DFT results

Formula	Space group	Method	Result
LuRhZn4	F-43m	DFT (r2SCAN)	V_zz at the Lu nucleus 0.00 ×10²¹ V/m²; V_zz at the Rh nucleus 0.00 ×10²¹ V/m²; V_zz at the Zn nucleus -1.12 ×10²¹ V/m²; (V_xx − V_yy)/V_zz at the Zn site 0.00; magnitude of e²qQ/h at the Zn site 3.30 MHz; frequency of the uppermost Zn NQR line 0.989 MHz
FrLi2Cl3	Pbcn, no. 60	r2SCAN+rVV10	V_zz at the Fr nucleus -2.50 ×10²¹ V/m²; (V_xx − V_yy)/V_zz at the Fr site 0.76; V_zz at the Li nucleus 0.044 ×10²¹ V/m²; (V_xx − V_yy)/V_zz at the Li site 0.20; magnitude of e²qQ/h at the Li site 0.042 MHz; frequency of the uppermost Li NQR line 0.021 MHz
calcium silicon nitride	P2_1/c, no. 14	DFT (r2SCAN)	V_zz at the Ca nucleus -3.63 ×10²¹ V/m²; (V_xx − V_yy)/V_zz at the Ca site 0.63; magnitude of e²qQ/h at the Ca site 3.58 MHz; frequency of the uppermost Ca NQR line 0.734 MHz; V_zz at the Si nucleus 2.27 ×10²¹ V/m²; (V_xx − V_yy)/V_zz at the Si site 0.55
LiV5Cl12	C2/m, no. 12	r2SCAN+U+rVV10	V_zz at the Li nucleus 0.02 ×10²¹ V/m²
CaLaH5	I41md	DFT (r2SCAN)	V_zz at the Ca nucleus 0.31 ×10²¹ V/m²; (V_xx − V_yy)/V_zz at the Ca site 0.69; magnitude of e²qQ/h at the Ca site 0.304 MHz; frequency of the uppermost Ca NQR line 0.062 MHz; V_zz at the La nucleus -5.26 ×10²¹ V/m²; (V_xx − V_yy)/V_zz at the La site 0.44
CaAuIn4	Cmcm, no. 63	DFT (r2SCAN)	V_zz at the Ca nucleus 1.92 ×10²¹ V/m²; (V_xx − V_yy)/V_zz at the Ca site 0.36; magnitude of e²qQ/h at the Ca site 1.89 MHz; frequency of the uppermost Ca NQR line 0.400 MHz
Sc6Sn2Sb	P-62m	DFT (r2SCAN)	V_zz at the Sn nucleus 6.16 ×10²¹ V/m²; (V_xx − V_yy)/V_zz at the Sn site 0.00; V_zz at the Sb nucleus -10.2 ×10²¹ V/m²; (V_xx − V_yy)/V_zz at the Sb site 0.00; magnitude of e²qQ/h at the Sb site 134 MHz; frequency of the uppermost Sb NQR line 40.1 MHz
TaNbInC	P-6m2	DFT (r2SCAN)	V_zz at the Ta nucleus 11.1 ×10²¹ V/m²; (V_xx − V_yy)/V_zz at the Ta site 0.00; magnitude of e²qQ/h at the Ta site 850 MHz; frequency of the uppermost Ta NQR line 182 MHz; V_zz at the Nb nucleus 4.06 ×10²¹ V/m²; (V_xx − V_yy)/V_zz at the Nb site 0.00
Hg2UF6	P-31m	r2SCAN+rVV10	V_zz at the F nucleus 4.29 ×10²¹ V/m²; (V_xx − V_yy)/V_zz at the F site 0.24
Sr3Ga2TaO9	P-3m1, no. 164	DFT (r2SCAN)	V_zz at the Ga nucleus -0.25 ×10²¹ V/m²; (V_xx − V_yy)/V_zz at the Ga site 0.00; magnitude of e²qQ/h at the Ga site 1.05 MHz; frequency of the uppermost Ga NQR line 0.523 MHz; V_zz at the Ta nucleus -1.33 ×10²¹ V/m²; (V_xx − V_yy)/V_zz at the Ta site 0.00
cuprous fluoride	I4_1/amd, no. 141	DFT (r2SCAN)	V_zz at the Cu nucleus -3.64 ×10²¹ V/m²; (V_xx − V_yy)/V_zz at the Cu site 0.96; magnitude of e²qQ/h at the Cu site 19.4 MHz; frequency of the uppermost Cu NQR line 11.1 MHz; V_zz at the F nucleus -10.3 ×10²¹ V/m²; (V_xx − V_yy)/V_zz at the F site 0.20
ordered PtGa0.25Al0.75	R3, no. 146	DFT (r2SCAN)	V_zz at the Ga nucleus -3.12 ×10²¹ V/m²; (V_xx − V_yy)/V_zz at the Ga site 0.00; magnitude of e²qQ/h at the Ga site 12.9 MHz; frequency of the uppermost Ga NQR line 6.44 MHz; V_zz at the Al nucleus -1.33 ×10²¹ V/m²; (V_xx − V_yy)/V_zz at the Al site 0.15